Simulation summary

compound  symmetry  functional  result
ReFeNiO6  P4_2nm  r2SCAN+U  ρ 6.94 g/cm^3
CmFe4P12  Im-3  r2SCAN  compression modulus 164 GPa